Computed values

vacant O site near the amorphous HfO2/monolayer WSe2 interface, 2.0 Å deep in the a-HfO2 layer measured from interface 1, bonded to 3 Hf; HSE06+D3(BJ) (remark: one site in one model); total spin magnetisation in charge state 0: 0.00 μB; shortest Hf-Hf distance across the vacancy in charge state 0: 3.17 Å
O_i close to the Si(001)–Si4O5N2 boundary, 2.7 Å past interface 1 into the amorphous Si4O5N2, for q = 0 bound to 1 N + 1 Si, for q = -2 bound to 2 Si; hybrid DFT (HSE06) (remark: one site in one model); total spin magnetisation in charge state -1: 1 μB; d(O–Si), shortest bond of the O atom, q = -1: 1.587 Å; IAO charge of the O atom, charge state -1: -0.89 e; peak single-atom spin from Hirshfeld population analysis, on N, in the -1 charge state: 0.67 μB
Ga vacancy holding 3 added H near the Al2O3-on-GaN(0001) interface, 0.8 Å inside GaN from interface 1, Al2O3/GaN on the (0001) Ga face; hybrid DFT (HSE06) (remark: one site in one model; the defect moves or rebonds away from this site); total spin magnetisation in charge state +4: 2 μB; peak single-atom spin from Hirshfeld population analysis, on N, in the +4 charge state: 1.20 μB
an N dangling bond (backed by three Ga) with added F near the interface of SiO2 on the polar faces of GaN, 1.1 Å into the GaN from interface 2, the N face, (000-1), of GaN against SiO2; hybrid DFT (HSE06) (remark: one site in one model); total spin magnetisation in charge state +1: 1 μB; d(F–N), shortest bond of the F atom, q = +1: 1.435 Å; IAO charge of the F atom, charge state +1: -0.18 e; peak single-atom spin from Hirshfeld population analysis, on O, in the +1 charge state: 0.78 μB
near-interfacial V_O defect with one S atom added, a-HfO2 on a-In2O3, d_int = 2.0 Å (in a-HfO2, from interface #1); hybrid DFT (HSE06) (remark: one site in one model); total spin magnetisation in charge state +6: 0.00 μB; d(S–O), shortest bond of the S atom, q = +6: 1.499 Å; IAO charge of the S atom, charge state +6: 1.81 e
arsenic vacancy with an added nitrogen atom near the interface of Al2O3 deposited on cation-terminated In0.5Ga0.5As(001), 2.0 Å deep in In0.5Ga0.5As, from interface 1 at its cation-terminated top (001) face bordering Al2O3; hybrid DFT (HSE06) (remark: one site in one model); total spin magnetisation in charge state 0: 0.00 μB; d(N–Ga), shortest bond of the N atom, q = 0: 1.902 Å; IAO charge of the N atom, charge state 0: -0.90 e
interstitial O near the interfaces of HfO2 on an interfacial SiO2 layer on Si(110), in amorphous SiO2, 0.7 Å from interface 1 (SiO2 on the top Si(110) surface), bonded to 2 Si for q = 0 and 2 Si for q = -2; hybrid DFT (HSE06) (remark: one site in one model; its rebonding leaves an atom further out short of a bond; its depth differs with its charge); total spin magnetisation in charge state -2: 0.00 μB; d(O–Si), shortest bond of the O atom, q = -2: 1.703 Å; IAO charge of the O atom, charge state -2: -0.97 e
La_Al + H near the interface of amorphous Al2O3 on amorphous InGaZnO4, d_int = 1.1 Å (in a-Al2O3, from interface #1); hybrid DFT (HSE06) (remark: one site in one model); total spin magnetisation in charge state +1: 0.00 μB
a Ga vacancy near the interface of Si3N4 on the polar faces of Al0.25Ga0.75N, 5.8 Å into the Al0.25Ga0.75N from interface 1, the metal face, (0001), of Al0.25Ga0.75N against Si3N4, at a site bonded to 4 N; hybrid DFT (HSE06) (remark: one site in one model; a broken-symmetry spin state); total spin magnetisation in charge state +1: 0.00 μB; shortest N-N distance across the vacancy in charge state +1: 3.53 Å; peak single-atom spin from Hirshfeld population analysis, on N, in the +1 charge state: -0.75 μB
oxygen vacancy with 2 incorporated hydrogen atoms near the interface of amorphous ZrO2 on amorphous Al2O3, d_int = 0.1 Å (in a-Al2O3, from interface #1); hybrid DFT (HSE06) (remark: one site in one model); total spin magnetisation in charge state +1: 1 μB; peak single-atom spin from Hirshfeld population analysis, on Zr, in the +1 charge state: 0.45 μB
O_i near the a-Al2O3/a-In3GaZn2O8 interface, in a-Al2O3 2.9 Å from interface 2, nearest neighbours 2 Al + 1 In when q = +2, 2 Al + 1 Zn when q = -2; hybrid DFT (HSE06) (remark: one site in one model; its depth differs with its charge); total spin magnetisation in charge state -2: 0.00 μB; d(O–Al), shortest bond of the O atom, q = -2: 1.772 Å; IAO charge of the O atom, charge state -2: -1.01 e
one P atom on free-standing monolayer 1H-WS2 with two S vacancies, one in each face and as close as they can be, at the transition state for passing through; HSE06-D3(BJ) on r2SCAN+rVV10 geometries (remark: bonds of the sheet break open); total spin moment Ms: 1 μB; computed Γ-point band gap (79-atom sheet supercell): 0.76 eV
C substituting for Si near the SiO2/4H-SiC interfaces on the (0001) and (000-1) faces, model 3, 1.7 Å deep in a-SiO2 on Si-face 4H-SiC (0001), interface 1, 4 O neighbours; hybrid DFT (HSE06) (remark: one site in one model); total spin magnetisation in charge state -2: 0.00 μB; d(C–O), shortest bond of the C atom, q = -2: 1.191 Å; IAO charge of the C atom, charge state -2: 0.27 e
W on Hf's site near the interface of amorphous HfO2 on amorphous SiO2, 0.3 Å into the amorphous HfO2 from interface 2, at a site bonded to 7 O; hybrid DFT (HSE06) (remark: one site in one model); total spin magnetisation in charge state +1: 1 μB; d(W–O), shortest bond of the W atom, q = +1: 1.804 Å; IAO charge of the W atom, charge state +1: 1.87 e; peak single-atom spin from Hirshfeld population analysis, on W, in the +1 charge state: 0.77 μB
SiO2 on Si0.75Ge0.25(001) strained to the silicon lattice, Si dangling bond (backed by two Si and one Ge, a model of the Pb1 centre) with added SH near the interface, 1.0 Å deep in Si0.75Ge0.25, measured from interface 1; hybrid DFT (HSE06) (remark: one site in one model; the passivant also bonds to other atoms; its depth differs with its charge); total spin magnetisation in charge state 0: 0.00 μB
single H atom on a freestanding 1H-MoS2 monolayer with one S vacancy in the top surface, binding site reached on arrival from beneath; rev-vdW-DF2 on r2SCAN+rVV10 geometries; total spin moment Ms: 1 μB